Calculated properties

When WMoSi2C4 in P3m1 is calculated with PBEsol, the atomic volume is 11.4 Å3/atom. We ran r²SCAN on YNiAl2 in Cmmm and found that its atomic volume is 18.4 Å3/atom. We ran r²SCAN on AuInBi in P63mc and found that its atomic volume is 26.7 Å3/atom. We ran SevenNet-l3i5 (machine-learned potential) on Ru3Co in P63/mmc and found that its atomic volume is 13.2 Å3/atom. We ran EAM (force field) on CoNiCu6 in R3m and found that its atomic volume is 11.6 Å3/atom. When VCr2Pd in Ama2 is calculated with r²SCAN (remark: doubtful: the cells may be in different spin or electronic states, so their differences needn't come from the stated change), the atomic volume is 13.5 Å3/atom. We ran HSE06 on CuAgZnSiS4 in I-4 and found that its atomic volume is 19.6 Å3/atom. When Mg4Zn4SeTe7 in Pmm2 is calculated with B3LYP, the atomic volume is 31.6 Å3/atom.